Simulation summary

r2SCAN+rVV10//rev-vdW-DF2 gives CH* on Ru(10$\bar{1}$5) (A = 1.35 nm²) a mean reaction energy per adsorbate for forming the adlayer from CH$_4$(g) and H$_2$(g), at 13.3 nm⁻² of 0.95 eV and a mean reaction energy per adsorbate for forming the adlayer from CH$_4$(g) and H$_2$(g), at 14.8 nm⁻² of 1.11 eV.